Computed values

| formula | system | functional | remark | result |
|---|---|---|---|---|
| interstitial F in amorphous InGaZnO4 of low density (4.75 g/cm³) | charge -1, as a fluoride ion, with F bonded to Zn at 1.96 Å, Zn at 2.29 Å | r²SCAN | a learned potential made the glass | highest harmonic wavenumber of the defect's atoms, with the host held 335 cm-1; Bader charge of that F -0.81 e |
| one absorbed water molecule (undissociated or split into a hydroxyl pair) in an amorphous oxide with cation ratio In:Ga:Zn = 1:4:1 | charge 0, as two hydroxyls, with O bonded to Zn at 2.01 Å, Zn at 2.08 Å, In at 2.17 Å, and O bonded to Ga at 1.98 Å, Ga at 1.98 Å | r²SCAN | a learned potential made the glass | highest harmonic wavenumber of the defect's atoms, with the host held 3563 cm-1; mean Bader charge of that O -1.27 e |
| F_O in amorphous In-Ga-Zn-O (In:Ga:Zn = 1:3:6) | charge state +1, ionic F⁻ with neighbours Zn 1.98 Å, Zn 2.00 Å, In 2.56 Å | r²SCAN | a learned potential made the glass; a lower form of another sort isn't counted | highest harmonic wavenumber of the defect's atoms, with the host held 422 cm-1; Bader charge of that F -0.80 e |